Simulation summary

r2SCAN-L run on NbCu₂ [#139] finished: density of states within about 0.2 eV of the Fermi level = 0.737 states/eV per atom, mean Fermi velocity = 5.538 10⁵ m/s